Calculated properties

1. trigonal RbSb2TlZn2 (space group P-3m1, trigonal): MACE-MPA-0 (machine-learned potential) elastic constant C44 12.53 GPa, Poisson's ratio (Hill average) 0.269, longitudinal speed of sound in a polycrystal 2.936 km/s, transverse speed of sound in a polycrystal 1.651 km/s, elastic Debye temperature 171.0 K
2. tetragonal CCoLa2Pd (space group P4/mmm, tetragonal): PET-OMat-S (machine-learned potential) elastic constant C44 12.41 GPa, Poisson's ratio (Hill average) 0.349
3. rhombohedral AlAs3Ga3Sb (space group R3m, rhombohedral): PBEsol elastic constant C44 33.16 GPa, Poisson's ratio (Hill average) 0.260, Vickers hardness (empirical estimate) 5.547 GPa, longitudinal speed of sound in a polycrystal 4.758 km/s, transverse speed of sound in a polycrystal 2.711 km/s, elastic Debye temperature 310.2 K
4. tetragonal Fe5PdPt4 (space group P4/mmm, tetragonal): EAM (force field) elastic constant C44 88.02 GPa, Poisson's ratio (Hill average) 0.370, longitudinal speed of sound in a polycrystal 4.332 km/s, transverse speed of sound in a polycrystal 1.966 km/s, elastic Debye temperature 281.2 K